{"compound": "Cu₂AgGa", "space_group": "Pmmn", "method": "r2SCAN meta-GGA", "nearest neighbours (Cu–Ga) [Å]": 2.55, "nearest neighbours (Cu–Ag) [Å]": 2.72}
{"compound": "Eu2Zn2P3", "space_group": "C2/m", "method": "r2SCAN meta-GGA", "plasma frequency [eV]": 0.87, "rms Fermi velocity [×10⁵ m/s]": 2.32, "resistivity times mean free path [×10⁻¹⁶ Ω m²]": 163, "lowest plasma frequency [eV]": 0.61, "highest plasma frequency [eV]": 1.19, "resistivity times mean free path along best axis [×10⁻¹⁶ Ω m²]": 93.0}
{"compound": "RbSb", "space_group": "P2₁/c", "method": "HSE06 hybrid DFT", "theoretical least direct gap [eV]": 1.23, "theoretical band gap with spin-orbit coupling [eV]": 1.14, "theoretical least direct gap with spin-orbit coupling [eV]": 1.17, "measured": "RbSb (P212121): band gap 0.88 eV; RbSb (phase not stated): band gap 0.88 eV"}
{"compound": "Pt₂GaSn", "space_group": "P6̄m2", "method": "r2SCAN meta-GGA", "states at Fermi level with spin-orbit coupling [per eV per atom]": 0.35}